Simulation summary

Calculations on an O atom (in C3H6O2; bonded to C, and to Si of the surface) of reacted EtCOOH (turned into C4H9O2 (with CH3 from the slab, on Si)) on amorphous SiO<sub>2</sub> with a surface Si-CH<sub>3</sub> density of 4.1 nm⁻² (adsorbed at a surface density of 0.69 × 10¹⁴ per cm²) with HSE06 ΔSCF on r2SCAN+rVV10 geometries (remark: its lab check passed, but had no case like this; one small patch, and a learned potential made the glass; other products may be lower) yield a BE(O 1s) relative to E<sub>vac</sub> of the surface prior to adsorption (single-line experimental calibration) of 537.00 eV and an oxygen 1s core-electron binding energy shift (ΔCEBE) from the same level in the substrate of -0.27 eV.
Calculations on the clean amorphous Al<sub>2</sub>O<sub>3</sub> surface with r2SCAN ΔSCF on r2SCAN+rVV10 geometries (remark: one small patch, and a learned potential made the glass) yield an interior O 1s BE (depth ≈ 4 Å, vs. E<sub>vac</sub>, one-point calibration to experiment) of 536.87 eV.
Calculations on a surface O atom (bonded to 3 Hf, and to Hf of the adsorbate; 1.2 Å below the adsorbate-free surface's top heavy atom) beside the adsorbed product of the step O-H* + Hf(MeCp)2Me(OMe) → O-Hf(MeCp)Me(OMe)* + MeCpH on hydroxylated m-HfO<sub>2</sub>(-111) with terminal and bridging OH coverages of 2.3 and 2.3 nm⁻² (adsorbed at a surface density of 0.76 × 10¹⁴ per cm²) with HSE06 ΔSCF on r2SCAN+rVV10 geometries (remark: its lab check passed, but had no case like this; the product may have lower forms) yield a BE(O 1s) relative to E<sub>vac</sub> of the surface prior to adsorption (single-line experimental calibration) of 535.19 eV and an oxygen 1s core-electron binding energy shift (ΔCEBE) from the same level in the substrate of 0.00 eV.